DFT results

the TlInF3 (010) surface (C2/m, no. 12) (8.7 Å slab) was studied in HSE06 (remark: doubtful: it includes the strain energy of another functional's geometry), where its γ_surf equals 0.2 J/m². the SrCa2Au (010) surface (Pnma, no. 62) (14.9 Å slab) was studied in HSE06 (remark: doubtful: it includes the strain energy of another functional's geometry), where its γ_surf equals 0.4 J/m².